First-principles data

[DFT-LDA] MoVS4 [P-6m2], Sb substituting for V, 1 in 4: density of states N(E) averaged over approximately E_F ± 0.4 eV = 0.367 states/eV per atom, total magnetization of the cell = 0.000 μ_B, largest atomic spin magnetic moment = 0.000 μ_B
[r²SCAN+rVV10] D022 zirconium trialuminide [I4/mmm, No. 139], neutral Al-on-Zr antisite, 36-site supercell: density of states N(E) averaged over approximately E_F ± 0.4 eV = 0.316 states/eV per atom
[r²SCAN+D3(BJ)] SnSi4C3Ge2 [Cm, No. 8], neutral C-on-Ge antisite (3-fold site), 30-site supercell: density of states N(E) averaged over approximately E_F ± 0.4 eV = 0.108 states/eV per atom
[r2SCAN meta-GGA] tantalum disilicide [P3_112, No. 151]: density of states N(E) averaged over approximately E_F ± 0.4 eV = 0.289 states/eV per atom
[DFT (PBE)] CoNiAsP [Pmm2, No. 25]: density of states N(E) averaged over approximately E_F ± 0.4 eV = 0.622 states/eV per atom
[r2SCAN meta-GGA] MoAlB MAB phase, neutral vacancy on the Mo sublattice, 30-site supercell: density of states N(E) averaged over approximately E_F ± 0.4 eV = 0.273 states/eV per atom
[DFT-LDA] MoVS2Se2 [P-6m2, No. 187], substitutional I on the S site, 1 in every 8 substituted (remark: doubtful): density of states N(E) averaged over approximately E_F ± 0.4 eV = 0.362 states/eV per atom
[DFT (PBEsol)] vacancy-ordered double perovskite Cs2WCl6 [Fm-3m] (remark: doubtful): density of states N(E) averaged over approximately E_F ± 0.4 eV = 0.790 states/eV per atom
[DFT (PBEsol)] layered LiTiO2 [R-3m, No. 166], substitutional Cl on the O site, 1 in every 14 substituted: density of states N(E) averaged over approximately E_F ± 0.4 eV = 0.372 states/eV per atom
[r2SCAN meta-GGA] bcc rubidium, substitutional K impurity, 1 in every 32 substituted: density of states N(E) averaged over approximately E_F ± 0.4 eV = 0.844 states/eV per atom
[DFT (PBE)] BeTa2 [I4/mcm, No. 140]: density of states N(E) averaged over approximately E_F ± 0.4 eV = 0.686 states/eV per atom
[vdW-DF-cx] TaWS2Se2 [P-6m2, No. 187], substitutional As on the S site, x_As = 12.5%: density of states N(E) averaged over approximately E_F ± 0.4 eV = 0.403 states/eV per atom
[rev-vdW-DF2] WGeSi [I4mm, No. 107], substitutional Zn on the Ge site, 1 in every 9 substituted: density of states N(E) averaged over approximately E_F ± 0.4 eV = 0.254 states/eV per atom
[r2SCAN meta-GGA] YSc3Cu4 [Im-3m, No. 229]: density of states N(E) averaged over approximately E_F ± 0.4 eV = 0.668 states/eV per atom, Voigt–Reuss–Hill shear modulus = 43.97 GPa, Young's modulus (Voigt–Reuss–Hill average) = 113.3 GPa, max. Γ phonon freq. (computed cell) = 211.7 cm^-1, excess enthalpy over a mechanical mixture of Pm-3m YCu and Pm-3m ScCu = 24.68 meV per atom, polycrystalline Poisson's ratio ν (Hill average) = 0.288
[DFT (PBEsol)] SnSb2S2Te2 [R-3m, No. 166], neutral vacancy on the Sb sublattice, 28-site supercell: density of states N(E) averaged over approximately E_F ± 0.4 eV = 0.372 states/eV per atom
[DFT (PBE)] Mn2InB2 [Cmmm]: density of states N(E) averaged over approximately E_F ± 0.4 eV = 0.748 states/eV per atom
[DFT (PBE)] tantalum phosphide [P-6m2, No. 187], substitutional Te on the P site, biaxial ε_∥ = -1.2% on (0001), 25% Te: density of states N(E) averaged over approximately E_F ± 0.4 eV = 0.340 states/eV per atom
[LAK] W14TaMo [I-42m, No. 121]: density of states N(E) averaged over approximately E_F ± 0.4 eV = 0.350 states/eV per atom
[r2SCAN meta-GGA] gold diantimonide [Pa-3, No. 205]: density of states N(E) averaged over approximately E_F ± 0.4 eV = 0.414 states/eV per atom
[DFT (PBEsol)] Pd4Se3S5 [R3, No. 146], substitutional I on the S site (site 3 of 3), x_I = 20%: density of states N(E) averaged over approximately E_F ± 0.4 eV = 0.596 states/eV per atom
[DFT (PBEsol)] YNbSi4 [Amm2, No. 38], neutral vacancy on the Y sublattice, 30-site supercell: density of states N(E) averaged over approximately E_F ± 0.4 eV = 0.321 states/eV per atom
[DFT (PBEsol)] Si3CGe2 [P3m1], Bi substituting for Ge (site 1 of 2), 1 in 8: density of states N(E) averaged over approximately E_F ± 0.4 eV = 0.185 states/eV per atom
[DFT (PBE)] Ti3Hf2C2N3 [R3m, No. 160]: density of states N(E) averaged over approximately E_F ± 0.4 eV = 0.303 states/eV per atom
[GFN1-xTB (tight binding)] CSi3 [P3m1, No. 156], neutral vacancy on the Si sublattice (next to 3 C), 36-site supercell: density of states N(E) averaged over approximately E_F ± 0.4 eV = 0.149 states/eV per atom